CuScS₂ in P3m1, 300 K; r²SCAN; median mean free path of heat carriers 63 nm; v_median of heat-carrying phonons 3.0 km/s; τ_median of heat-conducting phonons 18 ps
CaAl₁₂O₁₉ in P6₃mc, 300 K; r²SCAN; median mean free path of heat carriers 2.7 nm; v_median of heat-carrying phonons 2.7 km/s; τ_median of heat-conducting phonons 1.1 ps